Calculated properties

Sr3CoRuO6 (C2/c, monoclinic) | r²SCAN+U | energy of formation: -2.36 eV/atom